Calculated properties

compound  space group  case  experimental value  functional  remark  result
SbTi3  Pm-3m  -  -  r2SCAN  -  formation energy per atom -0.4 eV/atom
Bi2N  R-3m  -  -  rVV10  -  volume 23 Å³ per atom
Cl4I2Rb2S  I4/mmm  -  -  HSE06  -  computed direct band gap 1.793 eV
Sc3ZnN  P63/m  -  -  r2SCAN  -  formation energy per atom -1.0 eV/atom
SnTe  P3m1  -  SnTe (NaCl structure, Fm-3m): density 6.51 g/cm³  r²SCAN+rVV10  -  a-axis length 4.184 Å; cell length c 4.696 Å; mass density 5.744 g/cm³; mean nearest-neighbour distance 2.947 Å; mean bond length at the Sn site for 3-fold coordination 2.947 Å
magnesium gallium selenide  Fd-3m  cell parameters taken from MgSc2Se4  -  MACE-MPA-0 (machine-learned potential)  without LO-TO splitting  highest optical phonon frequency at Γ 209 cm⁻¹
AuGaLiY  F-43m  -  -  r2SCAN  -  volume 18 Å³ per atom
LuO8V2Y  I-4m2  -  -  r²SCAN+D3(BJ)-ATM  -  volume 13 Å³ per atom